DFT results

At the DD-PBE0 on HSE06 geometries level, the N_O–C_O complex in baddeleyite (zirconia) (charge 0, spin 1/2, on the O site with 4 Zr at a mean 2.21 Å and the O site with 3 Zr at a mean 2.09 Å, about C1 symmetry, nucleus: Zr with 5 O at 2.05 to 2.20 Å, 1 N at 2.11 Å and 1 C at 2.17 Å, 2.11 Å from the atom with the most spin) (remark: this charge is never the stable one; the isotropic part is numerically unsure by about 3 MHz; the isotropic part lacks core polarization) shows an isotropic component of the ⁹¹Zr hyperfine tensor of 8.81 MHz.